First-principles data

1. Yb2MnS4 (Fd-3m): r2SCAN barycentre of the filled part of the S 3p band referenced to the Fermi energy -2.11 eV
2. B2BaNaO6Y (R-3): r2SCAN E_hull 12 meV atom⁻¹, energy of cohesion 6.35 eV/atom, density 4.11 g cm⁻³
3. InORb (C2/m): r2SCAN+rVV10 In quadrupolar coupling constant C_Q (absolute value) 384 MHz, highest In NQR frequency 63.3 MHz, principal EFG component V_zz at the O site -2.56 ×10²¹ V/m², EFG asymmetry parameter η at the O site 0.20, O quadrupolar coupling constant C_Q (absolute value) 1.59 MHz, highest O NQR frequency 0.472 MHz
4. Ho3Li4S8Y (R-3m): r2SCAN hole eff. mass (ab plane) 2.2 m_0, hole effective mass along the c axis 0.45 m_0
5. Ce2RuZn4 (P4/nmm): r2SCAN D(E_F) 0.70 per eV per atom
6. Cl6PbRb2Zn (R-3): r2SCAN+rVV10 E_hull 52 meV atom⁻¹, energy of cohesion 3.21 eV/atom, density 3.85 g cm⁻³, DFT+SOC formation energy -1.750 eV/atom
7. Ba2Cu3F2O4 (I4/mmm): r2SCAN shear modulus 27.9 GPa, E-modulus 73.7 GPa, Poisson ratio 0.32, density 5.84 g cm⁻³, bulk modulus 41.0 GPa, universal anisotropy 7.9
8. GaIr3Zn2 (Cmmm): r2SCAN unscreened plasma frequency 7.03 eV, root-mean-square Fermi velocity 9.69 ×10⁵ m/s, product of resistivity and mean free path 9.83 ×10⁻¹⁶ Ω m², lowest plasma frequency ω_p 6.96 eV, largest principal plasma frequency 7.17 eV, ρλ product along the best axis 9.40 ×10⁻¹⁶ Ω m²